Simulation summary

Compound, Symmetry, Case, Method, Remark, Result
WSi4C5, "R3m, #160", "Nb substituting for W, site fraction 1/4", r2SCAN+SOC, -, DOS within ~0.4 eV of E_F 0.195 states/eV per atom
Ba2Ag3In6, "P31m, #157", "neutral antisite In on the Ba sublattice, periodic cell with 33 atoms", r²SCAN, -, DOS within ~0.4 eV of E_F 0.463 states/eV per atom
MgHfRhGa, "F-43m, #216", "In substituting for Ga, site fraction 1/8", r²SCAN, -, DOS within ~0.4 eV of E_F 0.428 states/eV per atom
Fe2CrCSn, "P4/mmm, #123", "Mn substituting for Cr, doped with 25% manganese", GGA-PBEsol, -, DOS within ~0.4 eV of E_F 0.932 states/eV per atom; spin polarization P close to the Fermi level -23.30 %; net spin magnetisation per cell 11.71 μ_B; highest spin moment of any atom 1.538 μ_B
Nb2Pt2S6TeSe, "Cm, #8", -, r2SCAN+rVV10, -, DOS within ~0.4 eV of E_F 0.367 states/eV per atom
Pd3Cu4, "R-3, #148", "Zn substituting for Cu (next to 8 Cu), site fraction 1/16", HSE12s, doubtful, DOS within ~0.4 eV of E_F 0.190 states/eV per atom
CrCuAl, "P4/nmm, #129", "neutral antisite Al on the Cu sublattice, periodic cell with 24 atoms", GGA-PBEsol, -, DOS within ~0.4 eV of E_F 0.502 states/eV per atom
CaCu2O3, Pmmn, "Rh substituting for Cu, 12.5% Rh", HSE06, doubtful: it relaxed to a cell whose proportions differ from the given one's by over 8%, DOS within ~0.4 eV of E_F 0.119 states/eV per atom
Sn7C, P-43m, -, vdW-DF-cx, -, DOS within ~0.4 eV of E_F 0.379 states/eV per atom; alloy formation energy referenced to the Fd-3m phases of tin and carbon 380.8 meV/atom
Sr3Ir2Ga4, C2/m, "Ba substituting for Sr (15-fold site), 1 in 12", GGA-PBEsol, -, DOS within ~0.4 eV of E_F 0.592 states/eV per atom
Zr2MoSi6, "C222, #21", "neutral antisite Mo on the Si sublattice (next to 1 Mo, 5 Si and 4 Zr), periodic cell with 36 atoms", GGA-PBEsol, -, DOS within ~0.4 eV of E_F 0.372 states/eV per atom
delta-Al3Ni2, P-3m1, "Pt substituting for Al (6-fold site), 1 in 18", LDA, -, DOS within ~0.4 eV of E_F 0.380 states/eV per atom
Ba3GaO5, "I4/mcm, #140", -, rev-vdW-DF2, -, DOS within ~0.4 eV of E_F 1.071 states/eV per atom
Ta2NbW4, "Cm, #8", "neutral W vacancy (site 3 of 4), periodic cell with 28 atoms", r2SCAN+D3(BJ), -, DOS within ~0.4 eV of E_F 0.707 states/eV per atom
NbMoO5, "P4/nmm, #129", "F substituting for O (next to 1 Nb), site fraction 1/20", r2SCAN+D3(BJ)-ATM+SOC, -, DOS within ~0.4 eV of E_F 0.351 states/eV per atom
Ta3Pd, Pm-3n, "neutral Pd vacancy, 32-atom cell", r²SCAN, -, DOS within ~0.4 eV of E_F 0.909 states/eV per atom
CaRh2GeP, "I4mm, #107", "In substituting for Ge, doped with 11.1% indium", mBEEF, -, DOS within ~0.4 eV of E_F 0.426 states/eV per atom
LaYIn6, "P4/mmm, #123", "Tl substituting for In (next to 8 In, 2 La and 2 Y), site fraction 1/24", LDA, -, DOS within ~0.4 eV of E_F 0.455 states/eV per atom
TiNbSi2As2, "P4mm, #99", "vanadium substituting for Ti, site fraction 1/4", r²SCAN, -, DOS within ~0.4 eV of E_F 0.281 states/eV per atom
Ni3Au4, "I4/mmm, #139", "Pd substituting for Au (13-fold site), site fraction 1/20", r²SCAN, -, DOS within ~0.4 eV of E_F 0.774 states/eV per atom; spin polarization P close to the Fermi level -61.56 %; net spin magnetisation per cell 10.34 μ_B; highest spin moment of any atom 0.800 μ_B
Co4Ni2Cu, P3m1, "Ru substituting for Co (site 6 of 8), 12.5% Ru", r²SCAN, -, DOS within ~0.4 eV of E_F 0.872 states/eV per atom; spin polarization P close to the Fermi level -55.17 %; highest spin moment of any atom 2.006 μ_B
Cs2MoBr6, Fm-3m, "Se substituting for Br, 1 in 24", r2SCAN+rVV10, -, DOS within ~0.4 eV of E_F 0.257 states/eV per atom; spin polarization P close to the Fermi level 98.54 %; net spin magnetisation per cell 7 μ_B; highest spin moment of any atom 1.632 μ_B
Nb2VW, "P4/mmm, #123", "Zr substituting for vanadium, site fraction 1/8", r²SCAN, not the ground state; doubtful, DOS within ~0.4 eV of E_F 1.192 states/eV per atom
Sr2FeRuO6, Fm-3m, -, r2SCAN-L, -, DOS within ~0.4 eV of E_F 0.330 states/eV per atom; spin polarization P close to the Fermi level 39.03 %; highest spin moment of any atom 3.556 μ_B; mixing enthalpy with respect to Pm-3m SrFeO3 and Pm-3m SrRuO3 -15.20 meV/atom